SrTa2V2O11 (space group Cm, #8), rhenium atom occupying a tantalum lattice site (site 2 of 2), 1 out of 4 by DFT (r2SCAN) → unit-cell edge length a 9.502 Å, cell parameter along the b axis 5.533 Å, lattice parameter c 9.513 Å, average distance from the dopant site to its 6 nearest neighbors 1.927 Å, volume change per atom -0.707 %
Ta2Pt9Ni (space group P4/mmm, #123) by DFT (r2SCAN) → unit-cell edge length a 3.952 Å, lattice parameter c 11.71 Å